With PBEsol ΔSCF on r²SCAN+rVV10 geometries, we obtain for a surface Co atom (bonded to 9 Co, and to Cl of the adsorbate; level with the adsorbate-free surface's top heavy atom; one of 3 alike) beside reacted MoO2Cl2 (split into ClMoO2 (on Co) and Cl (on Co)) on bare (0001)-oriented cobalt surface (adsorbate coverage of 1.19 per nm²) (remark: its lab check passed, but had no case like this; its calibration, in a metal, may not carry over; other products may be lower; about the mean of a spin-split line) a core-level Co 2p3/2 binding energy (from the Fermi level, calibrated to one measured line) of 778.14 eV. With PBEsol ΔSCF on r²SCAN+rVV10 geometries, we obtain for a Co atom (bonded to 3 C and N, and to Si of the surface) of intact adsorbed Co(CO)3(NO) on bare CoSi2(111), ending in a Si-Co-Si trilayer (coverage 0.91 per nm²) (remark: its lab check passed, but had no case like this; its calibration, in a metal, may not carry over; at best metastable, as a reacted form is lower; less sure for a transition metal in a compound) a core-level Co 2p3/2 binding energy (from the Fermi level, calibrated to one measured line) of 779.84 eV.